Calculated properties

Q: What does PBE force theorem, mean field give for tetragonal AuMn2 (space group I4/mmm, No. 139) (transition: Néel)?
A: The mean-field Néel temperature from the magnetic force theorem is 1784 K.

Task: estimate the PBE force theorem, mean field result for hexagonal iron germanide (space group P6/mmm, No. 191) (transition: Néel).
Answer: mean-field Néel temperature from the magnetic force theorem 803 K

Q: What does PBE force theorem, mean field give for orthorhombic IrRuFe (space group Amm2, No. 38) (transition: Néel)?
A: The mean-field Néel temperature from the magnetic force theorem is 754 K.

Task: estimate the PBE force theorem, mean field result for Rb2MnPdCl6 (space group P4/mmm) (transition: Néel).
Answer: mean-field Néel temperature from the magnetic force theorem 579 K

Task: estimate the PBE force theorem, mean field result for orthorhombic PdNiRbF5 (space group Amm2, No. 38) (transition: Néel).
Answer: mean-field Néel temperature from the magnetic force theorem 640 K

Task: estimate the PBE force theorem, mean field result for rhombohedral CoGeO3 (cobalt metagermanate) (space group R-3, No. 148) (transition: Néel).
Answer: mean-field Néel temperature from the magnetic force theorem 303 K

Task: estimate the PBE force theorem, mean field result for tetragonal CrLiK2F6 (space group P4/mmm, No. 123) (transition: Néel).
Answer: mean-field Néel temperature from the magnetic force theorem 186 K

Task: estimate the PBE force theorem, mean field result for tetragonal Fe2OBr (space group P4/mmm, No. 123) (transition: Néel).
Answer: mean-field Néel temperature from the magnetic force theorem 766 K

Task: estimate the PBE force theorem, mean field result for orthorhombic NaFeO2 (sodium ferrite) (space group Pna21, No. 33) (transition: Néel).
Answer: mean-field Néel temperature from the magnetic force theorem 2328 K

Task: estimate the PBE force theorem, mean field result for Rb2MnPdF6 (space group P4/mmm) (transition: Néel).
Answer: mean-field Néel temperature from the magnetic force theorem 685 K

Task: estimate the PBE force theorem, mean field result for Rb2NiMnCl6 (space group P4/mmm) (transition: Néel).
Answer: mean-field Néel temperature from the magnetic force theorem 701 K

Q: What does PBE force theorem, mean field give for SrVHO2 (space group P4/mmm) (transition: Néel)?
A: The mean-field Néel temperature from the magnetic force theorem is 414 K.

Q: What does LDA force theorem, mean field give for tetragonal ReZnF6 (space group P4/m, No. 83) (transition: Néel)?
A: The mean-field Néel temperature from the magnetic force theorem is 585 K.

Task: estimate the PBE force theorem, mean field result for orthorhombic Tc2CaSrO6 (space group Pmc21, No. 26) (transition: Néel).
Answer: mean-field Néel temperature from the magnetic force theorem 1025 K

Q: What does PBE force theorem, mean field give for tetragonal FeCsF4 (space group P4/mmm, No. 123) (transition: Néel)?
A: The mean-field Néel temperature from the magnetic force theorem is 907 K.

Task: estimate the PBE force theorem, mean field result for orthorhombic Al3FeZr2 (space group Pmna, No. 53) (transition: Néel).
Answer: mean-field Néel temperature from the magnetic force theorem 290 K